dissociation of aqueous [Cr(C3H3O4)(H2O)4]²⁺ into [Cr(C3H2O4)(H2O)4]⁺ and H⁺, ligand, in any protonation state: malonate / ωB97M-V/C-PCM//B3LYP-D4 with no outer waters and a literature proton hydration energy (remark: the same calculation in ωB97M-V/SMD missed its lab check) / acid dissociation exponent at 25 °C: -10.4
diamond-cubic Ge in Fd-3m, interstitial vanadium (V, which isn't a vacancy), at the measured lattice, charge +1, spin 2, about Td symmetry, nucleus: V with 10 Ge at 2.57 to 2.87 Å, part of the defect and with the most spin / PBEsol on HSE06 geometries (remark: not a gapped ground state in this method) / Voronoi spin population of the atom: 2.442 electrons
4H-silicon carbide, F_C–Al_Si pair, most stable geometry for each charge state / DD-r²SCAN (remark: not checked against measurements) / relaxation volume for q = +2, E_F at the VBM: 6.4 Å^3 / relaxation volume at charge +2, Fermi level at the bottom of the conduction band: 7.3 Å^3 / slope of defect formation energy vs. (001) biaxial tensile strain, charge state +2, Fermi level at VBM: -214 meV/% / minimum ∂E_form/∂ε over orientations, uniaxial tension along [100] with lateral relaxation, charge state +2, Fermi level at E_v: -112 meV/% / strain coefficient of the formation energy (tension positive) for uniaxial loading along [100] with free lateral relaxation, most positive over orientations, charge +2, Fermi level at E_V: -60 meV/%
3R-MoS2 in R3m, Ag on Mo's site / DD-RSH-CAM (remark: less sure for a partly filled d or f shell) / (0/1-) CTL above the VBM: 0.40 eV / (0/1-) CTL below the CBM: 0.92 eV
stibnite antimony trisulfide, vanadium at the Sb position, substitutional on Wyckoff site 4c, surrounded by 5 sulfur atoms at a mean 2.70 Å, atoms taken from and returned to the pure elements / rev-vdW-DF2 with HSE06 band edges (remark: not checked against measurements) / formation energy with the Fermi level at midgap: -0.79 eV / favored charge state for the Fermi level at the gap center: 1 e
N2 adsorbed on Ir(111) with a precoverage of 2.9 CH2CHCH2 nm⁻², supercell area of 1.03 nm² / rev-vdW-DF2 / q_ads (Bader): -0.28 e / work function change upon adsorption, ΔΦ: 0.23 eV / highest adsorbate normal-mode frequency (harmonic approximation): 2088 1/cm
hexagonal-phase La2O3(0001), bare, band of the antisymmetric deformation of CH3 bonded to N (mixed with the umbrella of CH3 bonded to N; 4 modes per cell) at the reacting site after the step SiMe3(NMe2) → SiMe3* + NMe2*, 1.2 nm² surface cell / rev-vdW-DF2 (remark: such values missed their lab check in r2SCAN+rVV10; the product may have lower forms) / intensity-weighted centroid of the harmonic frequencies: 1439 1/cm
complex of GaH2(CH3) with AlH2(CH3) formed when GaH(CH3)2 and AlH3 exchange ligands in the gas phase, singlet state / ωB97X-D3(BJ) / r(Al–C) for the bond made in the reaction: 1.95 Å / bond order (Mayer) of the Al–C bond formed on going from reactants to products: 1.10
low-cristobalite SiO2(101) (single-silanol coverage: 4.9 nm⁻²), band of the symmetric C-H stretch of CH3 bonded to Si (3 modes per cell) at the reacting site before the step O-SiMe3* + WF6 → O-WF5* + SiMe3F (earlier: SiMe3(NMe2) binds at O-H and loses NMe2 as HNMe2), 1.6 nm² surface cell / r²SCAN+rVV10 (remark: not checked against measurements) / per-cell infrared absorption intensity for light polarized normal to the surface: 2.1 km/mol
V_O–N complex near the Si(001)/Al2O3 interface, 0.2 Å into amorphous Al2O3 from interface 1, the upper Si(001) face against Al2O3 / HSE06 (remark: one site in one model) / spin-only total magnetic moment of the supercell, charge state -1: 0.00 Bohr magnetons / length of the shortest bond formed by the N atom, with Si, charge state -1: 1.690 Å / intrinsic atomic orbital (IAO) partial charge of N in charge state -1: -1.14 e
the gas-phase protolysis MoO2(acac)2 + (CH3)3CNH2 → MoO2((CH3)3CNH)(acac) + Hacac, Hacac: acetylacetone (enol), acac: acetylacetonate / transition-state theory with Eckart tunneling on ωB97M-V//ωB97X-D3(BJ) (remark: this method missed its lab check on rates) / log10 per-collision reaction probability (HPL, 100 °C): -9.1 / log10 per-collision reaction probability (HPL, 200 °C): -8.7 / log10 per-collision reaction probability (HPL, 300 °C): -8.4 / log10 per-collision reaction probability (HPL, 400 °C): -8.2
amorphous In-Ga oxide (In:Ga = 1:5), O atom (bonded to 1 In and 2 Ga; 2.37 Å from the defect) at an O vacancy holding one H (charge +1; as H on metal; the missing O was bonded to 3 Ga; nearest metals Ga at 1.5 Å, Ga at 1.9 Å, Ga at 3.4 Å, Ga at 3.6 Å and Ga at 3.6 Å) / HSE06 on r²SCAN geometries (remark: such values missed their lab check; a learned potential made the glass; includes a lasting rearrangement of the glass) / electric quadrupole coupling constant C_Q of the O-17 nucleus: 4.39 MHz
amorphous oxide with a metal composition of In:Ga:Zn = 2:1:1, In atom (bonded to 5 O; to 6 O without the defect; 3.23 Å from the defect) at an O vacancy holding two H (charge 0; as two H on metals; the missing O was bonded to 3 In; nearest metals In at 1.9 Å, In at 2.1 Å, In at 2.3 Å, In at 3.1 Å and Ga at 3.4 Å) / LAK on r²SCAN geometries (remark: such values missed their lab check, which had only other elements; a learned potential made the glass) / QCC C_Q for In-115: 254 MHz
dissociation of [Bi(C2H7O7P2)(H2O)7]²⁺ into [Bi(C2H6O7P2)(H2O)6]⁺, H2O and H⁺ in water, ligand, in any protonation state: 1-hydroxyethane-1,1-diphosphonate / PBE0-D3(BJ)/SMD//B3LYP-D4 with 12 explicit outer waters (remark: the same calculation in ωB97M-V/SMD missed its lab check; the method's mean absolute error on like measurements is 2.2 log units) / acid dissociation exponent at 25 °C: -4.0
H2* dissociation to 2 H* on PF3/Ru(0001) at a coverage of 2.9 PF3/nm², supercell area of 1.02 nm² / optB88-vdW//rev-vdW-DF2 (remark: the same calculation in rev-vdW-DF2 missed its lab check on clean surfaces' barriers) / intrinsic activation energy of the surface step, from the adsorbed reactant: 0.06 eV / activation energy of the reverse reaction from the separately adsorbed products: 0.65 eV / saddle-point energy with respect to the gaseous reactant: -0.40 eV / coverage-induced shift of the transition-state energy from its clean-surface value, both relative to the gas phase: -0.01 eV
the reaction CH3CH2OH* → CH3CH2O* + H* on Rh(111) precovered with 3.0 PF3 per nm², 1.01 nm² cell / harmonic transition-state theory on RPBE//rev-vdW-DF2 (remark: any barrier to entering the layer is left out) / log10 of the reactive uptake coefficient at 300 °C, excluding site blocking by the layer: -11.8
o-Hf0.5Zr0.5O2 layer with a TiN(111) electrode on each side, O atom (bonded to 2 Zr at 1.99 to 2.15 Å and 1 Ti at 2.09 Å; 3.0 Å from the defect's centre; 1.9 Å into the orthorhombic Hf0.5Zr0.5O2 from the electrode's outer plane that the polarization points towards) at interstitial H (1.8 Å into the orthorhombic Hf0.5Zr0.5O2 from the electrode's outer plane that the polarization points towards) in a stack / LAK ΔSCF on r²SCAN geometries (remark: atoms' shifts narrowly missed their lab check; one small model of the interface; the stack's own moments are left out; the shift's zero is unsure by a few tenths of an eV) / chemical shift of the O 1s line relative to its mean in defect-free orthorhombic Hf0.5Zr0.5O2 3 to 5.5 Å from the metal: -1.03 eV
the reactant complex of the gas-phase ligand exchange NbCp(CO)4 + Al(CH3)3 → Nb(CH3)(CO)4 + Al(CH3)2Cp, singlet / ωB97X-D3(BJ) / r(Nb–C) of the scissile bond: 2.39 Å / Nb–C Mayer BO (bond cleaved in the reaction): 1.79 / r(Al–C) of the scissile bond: 1.96 Å / Al–C Mayer BO (bond cleaved in the reaction): 1.07 / r(Nb–C) for the bond made in the reaction: 5.42 Å / bond order (Mayer) of the Nb–C bond formed on going from reactants to products: 0.00
reaction of H3PO4 with WO2(OH)–OWO2OH (model compound for WO3) that cleaves the W–O linkage in aqueous solution, extra explicit waters: 3, etchant: 1 M, path: new group binds to the metal first / ωB97M-V/SMD//B3LYP-D4 (remark: this method missed its lab check; the metal has fewer neighbors than in many solids, so may react far more easily than its film; the metal may hold too few waters; ωB97M-V's barriers on metals are below measured ones; forms with a further bridge, which can be much lower, were left out) / ΔE‡_elec(gas) contribution to ΔG‡ (25 °C): 160.8 kJ/mol / implicit solvation term in ΔG‡ (25 °C): -112.4 kJ/mol / ZPE correction to the activation free energy at 25 °C: -1.4 kJ/mol / ΔH‡_thermal (25 °C, excl. ZPE): -3.4 kJ/mol / -TΔS term in the Gibbs free energy barrier at 25 °C: 6.5 kJ/mol
zinc-blende GaAs in F-43m, Be on Ga's site next to a vacancy of Ga, net spin 2 μB at charge -2 and 1 μB at charge -3 / r2SCAN (remark: the pair isn't bound at some charges; such values missed their lab check) / emission bandwidth at 0 K for electron capture by a center of charge -2: 0.10 eV / luminescence band width at 0 K for capture of a hole by the defect with charge -3: 0.08 eV
beta-silicon nitride, point defect S_N, site: N, Wyckoff 2c (3-fold axis), charge state: -1 / r²SCAN + T-matrix (remark: not checked against measurements; the defect's scattering is probably a little low; a charged defect's resonance can depend on the cell's size; this method makes the pure crystal's conductivity far too high) / lowest phonon scattering resonance frequency (sharp or broad) from phase-shift analysis: 5.1 THz
bare TiN (100) substrate, surface Ti atom (bonded to H and 5 N; 0.1 Å above the adsorbate-free surface's top heavy atom) beside the adsorbed product of the step N2H4 → NHNH2* + H* (N2H4 dissociates at a bond to H), surface coverage 0.86 nm⁻² / PBEsol ΔSCF on r²SCAN+rVV10 geometries (remark: its lab check passed, but had no case like this; the program warned about the relaxation's electronic state; the product may have lower forms) / XPS chemical shift of Ti 2p3/2 from the substrate component: 0.15 eV
cubic indium oxide, V_In–N_O pair, charge +1, spin 1/2, on the In site with 6 O at a mean 2.19 Å, about C1 symmetry, nucleus: In with 6 O at 2.12 to 2.30 Å, 3.04 Å from the atom with the most spin / HSE06 (remark: this charge is never the stable one; the isotropic part lacks core polarization) / smallest-magnitude principal value of the ¹¹⁵In hyperfine tensor: 118 MHz / indium-115 hyperfine tensor eigenvalue with the second-largest absolute value: 118 MHz / largest-magnitude principal value of the ¹¹⁵In hyperfine tensor: 135 MHz
monoclinic HfO2 in P21/c, Sc on Hf's site next to interstitial Cu, net spin 0 μB at charge +2 and 1 μB at charge +1 / HISS (remark: the host also self-traps holes; such values missed their lab check) / vertical photoionization energy for hole emission from charge state +2: 2.42 eV